- CdPuO₄ (Cmmm): r2SCAN modulus of rigidity 43 GPa, E-modulus 115 GPa
- Rb₂KAlO₃ (C2/m): r2SCAN+rVV10 modulus of rigidity 18.3 GPa, E-modulus 48.5 GPa
- monoclinic samarium niobate: r2SCAN average volume per atom 12.9 Å^3/atom
- ZrNi₂Al₅ (001) (I4/mmm), spin-paired calculation: r2SCAN surface energy 2.00 J/m2
- NbV₃O₈ (Cm): r2SCAN+DMFT at 600 K spectral weight on magnetic ions normalised to the total at the poorer edge of the DMFT energy gap, assigned 0 if there is no gap or a broad band sets it 25 %
- SrAuP (P6₃/mmc): r2SCAN net magnetic moment μ 0.00 μB per atom
- Co₅Pt₇ (Cm): r2SCAN E_f -0.10 eV/atom
- PtSiSb (Pbca): G0W0 from HSE06 with spin-orbit coupling E_inv (G0W0, negative for inverted bands) 0.61 eV, G0W0 class margin 0.61 eV
- ScTi₂Al₅ (I4/mmm): r2SCAN average volume per atom 16.6 Å^3/atom
- rhombohedral bismuth: r2SCAN ρ_calc 9.43 g/cm3, cohesive energy per atom 2.28 eV/atom, DOS at the Fermi level 0.088 per eV per atom; vs measured: density 9.78 g/cm³ (rhombohedral, 293 K), cohesive energy 49.7 kcal/mol, or 2.16 eV per atom (heat of atomization)
- NaYZrS4 (P2/m): r2SCAN calculated band gap E_g 1.46 eV
- NiAs-type MnSb (P63/mmc), (10-12) surface: r2SCAN surface energy 0.70 J/m2
- Hf2CSb (P63/mmc): the RPA on formation and cohesion (on r2SCAN's orbitals) cohesive energy in the random-phase approximation 6.45 eV/atom, random-phase-approximation (RPA) formation energy -0.817 eV/atom
- Sr₂HfS₄ (Pbca): r2SCAN+rVV10 average volume per atom 25.7 Å^3/atom
- HfNiSi (Pnma): r2SCAN calculated band gap E_g 0.00 eV
- Sr2GdCu3O7 (Pmmm), (001) surface: r2SCAN surface energy 0.79 J/m2
- NiSeO4 (Cmcm): the RPA on the spins' coupling (on r2SCAN+U's orbitals) E_AFM − E_FM (RPA) -8 meV per magnetic atom
- L21 Co₂MnSn (331): r2SCAN surface energy 1.96 J/m2
- Sr2ScF7 (P21/c): r2SCAN calculated band gap E_g 7.18 eV
- tungsten dinitride (P6₄22): r2SCAN net magnetic moment μ 0.00 μB per atom
- RbNi₂In₉ (P6/mmm): r2SCAN calculated band gap E_g 0.00 eV
- CaB₂C₆ (0001) (P6/mmm): r2SCAN surface energy 0.84 J/m2
- Sc₃Ni₃Ga (114) (Cmcm), spin-paired calculation: r2SCAN surface energy 1.56 J/m2
- ZnIn2Te4 (I-4): the RPA on the volume (on r2SCAN's orbitals) V_0 (RPA) 33.34 Å^3/atom
- Mn₃Al (I4/mmm): PBEsol+DMFT at 600 K with a fixed double counting spectral weight on magnetic ions normalised to the total at the poorer edge of the DMFT energy gap, assigned 0 if there is no gap or a broad band sets it 0.00 %
- ScFe₄Si₂ (Pnnm): PBEsol+DMFT at 600 K with a fixed double counting, paramagnetic paramagnetic DMFT band gap 0.0 eV, m*/m_band (DMFT) 2.60, DMFT electronic specific heat coefficient per formula unit 90.3 mJ/(mol K²), largest equal-time local moment along one axis in DMFT 2.08 Bohr magnetons, maximum persistent local moment μ_loc (one Cartesian component, paramagnetic DMFT) 1.20 Bohr magnetons
- lithium niobite (LiNbO₂): r2SCAN's harmonic phonons, and in part a learned potential's expansion of a structure that it relaxed and DFT didn't band-gap ZPR with r2SCAN phonons -261 meV, E_g(300 K) − E_g(static) with r2SCAN phonons -335 meV, temperature derivative of the energy gap at T ≈ 300 K, with r²SCAN phonons -0.482 meV/K
- C₂Cl₄F₂ (P2₁/c): rev-vdW-DF2 ρ_calc 2.14 g/cm3, energy relative to competing phases 45 meV atom⁻¹
- CrCo₆Ga₅ (Cmmm): r2SCAN E_f -0.14 eV/atom
- DyFeC2 (Amm2): r2SCAN average volume per atom 12.3 Å^3/atom
- ordered CdTe₀.₂₅Se₀.₇₅ (P4̄3m): HSE06+D3 K_HSE06 54 GPa, shear modulus (HSE06) 15 GPa, HSE06 Young's modulus 41 GPa, average elastic wave velocity v_m 1.796 km/s, lowest shear modulus over all planes and directions 8.3 GPa
- HfV₂O₆ (P4₂/mnm), start: HSE06: spin-polarised G0W0 from HSE06 E(lowest unoccupied d) − E_CBM (G₀W₀/HSE06) 0.00 eV